hybrid DFT (HSE06) predicts that the point defect Cl_S in sodium metathioborate (space group R-3c) (crystallographic site 18e, x/a = 0.24, y/b = 0, z/c = 0.25) (remark: further charges may be stable) has a (0/+) thermodynamic transition level above the valence band edge of 2.67 eV, a (0/+) thermodynamic transition level below the conduction band edge of 0.83 eV, a (-/0) thermodynamic transition level above the valence band edge of 3.27 eV and a (-/0) thermodynamic transition level below the conduction band edge of 0.23 eV. r2SCAN with HSE06 band edges predicts that the point defect V_O in norsethite barium magnesium carbonate (space group R-3c) has a no. of unpaired electrons for defect charge +2 of 0.00, a no. of unpaired electrons for defect charge 0 of 0.00, a no. of unpaired electrons for defect charge -1 of 1 and a no. of unpaired electrons for defect charge -2 of 0.00. DFT (r2SCAN) predicts that Au₂Sc(101) surface (space group I4/mmm) (outermost layer half a layer of Au, subsurface Au and, on the other side, outermost layer half a layer of Au, subsurface Sc) has a γ_avg of 1.65 J/m2 and an azimuthally averaged mean surface stress (tensile > 0) of 1.0 N/m. DFT (r2SCAN) gives gold(211) surface (space group Im-3m) (outermost layer half a layer of Au, subsurface Au) a shift of the outer Au atoms toward the vacuum, relative to the slab midplane of -0.42 Å. r2SCAN+rVV10 with HSE06 band edges predicts that interstitial H in rock-salt PbTe (space group Fm-3m) has a ZPL position for electron capture by a center of charge 0 of 0.79 eV and an E_rel (e⁻ capture at q = 0) of 0.88 eV. DFT (r2SCAN) predicts that the (001) surface of Sr2Ca(BO3)2 (space group C2/m) (ending in Sr over 2 O, from the bulk band edges) has a VBM depth below vacuum of 4.77 eV. DFT (r2SCAN) gives ytterbium nickel borocarbide (space group I4/mmm) a computed Eg^SOC of 0.00 eV. Measurements on it find a band gap of 0 eV (a metal, no gap). r2SCAN with HSE06 band edges predicts that Al on Mg's site in rock-salt MgSe (space group Fm-3m) (in the growth that favours it most) has a defect formation enthalpy with the Fermi energy at midgap of 0.19 eV.